{"compound": "bare MgO(100)", "system": "surface Mg atom (bonded to 5 O, and to F of the adsorbate; 2.2 Å below the adsorbate-free surface's top heavy atom) beside reacted F2 (split into 2 × F (on Mg)), coverage 0.71 per nm²", "method": "r²SCAN ΔSCF on r²SCAN+rVV10 geometries", "remark": "its lab check passed, but had no case like this; its calibration, in a metal, may not carry over; other products may be lower", "Mg 2p3/2 BE (vs. E_vac of the adsorbate-free surface, one-point calibration to experiment) [eV]": 53.27}